{"formula": "trigonal AgCCu", "sg": "P3", "xc": "r2SCAN", "energy above the convex hull of competing phases [meV per atom]": 55}
{"formula": "alphaII-O5PV", "xc": "r2SCAN+rVV10", "formation energy [eV atom⁻¹]": -2.46, "observed": "O5PV (phase not stated): formation enthalpy -1658.5 kJ/mol (298 K)"}
{"formula": "monoclinic PdTe4", "sg": "C2/m", "xc": "r2SCAN+rVV10", "formation energy [eV atom⁻¹]": -0.16}
{"formula": "tetragonal BaF12Mn4", "sg": "P4/mmm", "xc": "r2SCAN", "volume per atom [Å^3/atom]": 15.2}
{"formula": "trigonal AlCNSi", "sg": "P3m1", "xc": "diffusion Monte Carlo on cohesion (with LDA's fixed nodes, against r2SCAN)", "diffusion Monte Carlo correction to the cohesive energy [eV atom⁻¹]": 0.02}
{"formula": "Ca2NbMoO6", "sg": "P21/c", "xc": "r2SCAN", "net magnetization [μB/atom]": 0.00}
{"formula": "orthorhombic CoFe14Ge", "sg": "Cmmm", "xc": "r2SCAN", "maximum local moment m_max [μ_B]": 2.82, "magnetization [T]": 2.39, "magnitude of the spin polarization at the Fermi level [%]": 39, "E(lowest non-FM order) − E(FM) [meV per magnetic atom]": 98}
{"formula": "tetragonal Ir4ZnZr", "sg": "P4/mmm", "xc": "r2SCAN", "shear elastic modulus [GPa]": 129, "elastic modulus (E) [GPa]": 333}
{"formula": "tetragonal MnNNb", "sg": "P4/nmm", "case": "double counting: following, bands: pbesol, kelvin: 600", "xc": "PBEsol+DMFT at 600 K, paramagnetic", "gap in the paramagnetic DMFT spectral function [eV]": 0.0, "effective mass enhancement from dynamical mean-field theory": 3.82, "electronic specific heat coefficient γ per formula unit from dynamical mean-field theory [mJ/(mol K²)]": 43.5, "DMFT persistent local moment [μ_B]": 1.73, "instantaneous local moment from dynamical mean-field theory [μ_B]": 2.57}
{"formula": "Al4As2Se3", "sg": "Cc", "xc": "r2SCAN+rVV10", "energy above the convex hull of competing phases [meV per atom]": 21, "cohesive energy of the solid [eV atom⁻¹]": 4.05}
{"formula": "ZnGaSnSb3", "sg": "Cc", "xc": "r2SCAN+rVV10", "theoretical E_gap [eV]": 0.27}
{"formula": "cubic MoV", "sg": "Fd-3m", "xc": "r2SCAN", "bulk modulus B_0 [GPa]": 235}
{"formula": "monoclinic Nb3O5", "sg": "Cm", "case": "spin-unpolarized", "xc": "r2SCAN", "mass density [g/cm^3]": 6.24, "cohesive energy of the solid [eV atom⁻¹]": 6.79, "density of states at the Fermi level [per eV per atom]": 0.243}
{"formula": "monoclinic Ag4F4K3N4NaO12", "sg": "Pm", "xc": "r2SCAN", "volume per atom [Å^3/atom]": 14.4}
{"formula": "BeSiSb2", "sg": "I-42d", "xc": "r2SCAN+rVV10", "mass density [g/cm^3]": 4.79, "cohesive energy of the solid [eV atom⁻¹]": 3.53}
{"formula": "orthorhombic AlB2O6Y", "sg": "Ibam", "xc": "r2SCAN+rVV10", "shear elastic modulus [GPa]": 53.3, "elastic modulus (E) [GPa]": 141}